Computed values

When MgCd4S3Se2 [R3m] is calculated with optB88-vdW, the effective mass of electrons is 0.13 m_0.